Simulation summary

Task: estimate the r2SCAN+rVV10 result for the etch step *RuO + *Cl → RuOCl(g) (the Ru is an adatom, and takes Cl from the terrace) on Ru(0001) with 6.0 Cl/nm² on the terrace (1.01 nm² cell) (remark: not checked against measurements; a structure isn't fully relaxed).
Answer: reaction energy (to the adsorbed product in its lowest form found) -0.94 eV

Q: What does rev-vdW-DF2 give for cyclo[C(CH2CH3)(O)CHCHCHCHCH]* + * → cyclo[C(CH2CH3)(O)CCHCHCHCH]* + H* over Mo(321) (remark: not checked against measurements)?
A: The reaction energy (each species adsorbed separately) is -0.31 eV.